r²SCAN gives Co$_{3}$FeSc$_{2}$ (#166) a cell length a of 4.969 Å and a c-axis lattice parameter of 11.70 Å.

r²SCAN gives the (110) face of Ni$_{4}$CoFe$_{5}$ (#123) (3.5 Å thin film) an E$_{vac}$ − E$_{F}$ of 4.53 eV.

HSE gives GaAgSeS (#7) a mean S–neighbor distance (4 nearest neighbors) of 2.436 Å and a mean Se–neighbor distance (4 nearest neighbors) of 2.543 Å.

HSE12 gives an Ag-for-Au substitution (next to 6 Bi and 2 Cu) in Bi$_{3}$Sn$_{3}$Cu$_{4}$Au$_{2}$ (#156) (on 1 of 6 sublattice sites) a density of states within about 0.4 eV of the Fermi energy of 0.356 states/eV per atom.

r²SCAN gives a (110)-oriented slab of ScLa$_{4}$Mg$_{3}$ (≈11-Å-thick layer) an E$_{vac}$ − E$_{F}$ of 2.95 eV.

MACE-MPA-0 (machine-learned potential) gives Y3GaSe2 (Immm) (remark: without LO-TO splitting) a highest optical phonon frequency at Γ of 181 cm^-1.

LDA predicts that the (110) surface of Mg5ZnO6 (P-4m2) (7.9 Å film) (remark: doubtful: it includes the strain energy of another functional's geometry) has a specific surface energy of 1.20 J/m^2.

GGA-PBEsol gives ZrTi3N2 (Amm2) (remark: without LO-TO splitting) a highest optical phonon frequency at Γ of 620 cm^-1.

HISS predicts that the (100) face of AgYCaS$_{3}$ (#11) (14.6 Å thin film) has an E$_{vac}$ − E$_{VBM}$ of 6.38 eV.

PET-OMat-S (machine-learned potential) predicts that Al$_{3}$Au$_{2}$Ba (#12) has a lowest q = 0 optical phonon frequency ν$_{opt}$ (minus sign if imaginary) of 38.65 cm^-1.

r²SCAN gives MnPdP (P-62m) a density of states within about 0.4 eV of the Fermi energy of 0.585 states/eV per atom, a spin polarization around the Fermi energy of -10.78 % and a maximum local spin moment of 3.135 μB.

HSE gives HfCrCN (#8) a calculated largest energy gap near the Fermi level of 0.331 eV, a calculated HOMO-LUMO gap of 0.331 eV and a maximum local spin moment of 2.556 μB.

HSE gives the (11$\bar{2}$0) face of GaNiV (#194) (6.2 Å thin film) a density of states within about 0.2 eV of the Fermi energy of 0.466 states/eV per atom.

optB88-vdW gives a Nb-for-vanadium substitution in zircon-type scandium orthovanadate (#141) (on 1 of 6 sublattice sites) (remark: doubtful: it includes the strain energy of another functional's geometry) a substitution energy of -0.04 eV.

GGA-PBEsol gives AgSrO$_{2}$ (#123) (remark: doubtful: it relaxed to a cell whose proportions differ from the given one's by over 8%) a calculated bandgap energy of 0.00 eV.

mBEEF predicts that Nb$_{7}$B$_{6}$S (#2) (dopants on mutually distant sites) has a density of states within about 0.4 eV of the Fermi energy of 0.364 states/eV per atom.